Within HSE06, triclinic NaAgTa2N4 (P1, triclinic) is found to have a theoretical band gap of 2.76 eV. Within SevenNet-0 (machine-learned potential), triclinic CaPb2O5 (P-1, triclinic) is found to have an energy of formation of -1.45 eV/atom. Within r2SCAN, VNiSi (P-62m) (remark: not the ground state) is found to have a bulk modulus of 194 GPa. Au2TeS (Cmc21) was studied in PBEsol (remark: without LO-TO splitting), where its top optical phonon equals 272 cm-1. orthorhombic Cs2CdPb (Cmcm, orthorhombic) was studied in PBEsol, where its energy of formation equals -0.18 eV/atom. orthorhombic InAl3PSb3 (Pmm2, orthorhombic) was studied in PBEsol, where its shear modulus (Hill average) equals 28.55 GPa, its Young's modulus (Hill average) equals 73.35 GPa, its Poisson's ratio (Hill average) equals 0.285, its Vickers hardness (empirical estimate) equals 4.310 GPa and its longitudinal speed of sound in a polycrystal equals 4.649 km/s. Hg4SnSe5 (R-3m) was studied in HSE06, where its theoretical band gap equals 0.00 eV. monoclinic AuHg2InS4 (Cm, monoclinic) was studied in AM05, where its energy of formation equals -0.25 eV/atom. Within MACE-MPA-0 (machine-learned potential), cubic Na2LiNiH6 (Fm-3m, cubic) is found to have a volume of 9.2 Å³/atom. Within HSE06, monoclinic InSbS2 (C2/m, monoclinic) is found to have a theoretical smallest direct gap of 1.388 eV. Zr2Pt3Pd3 (Pmmm) was studied in SevenNet-l3i5 (machine-learned potential), where its shear modulus (Hill average) equals 58.98 GPa, its Young's modulus (Hill average) equals 160.4 GPa, its Poisson's ratio (Hill average) equals 0.360, its longitudinal speed of sound in a polycrystal equals 4.449 km/s, its transverse speed of sound in a polycrystal equals 2.080 km/s and its elastic Debye temperature equals 273.6 K. Mn4NbGa3 (I4/mmm) was studied in SCAN, where its density of states within about 0.2 eV of the Fermi level equals 0.427 states/eV per atom, its spin polarisation near the Fermi level equals -15.63 % and its largest spin moment on one atom equals 3.399 μB.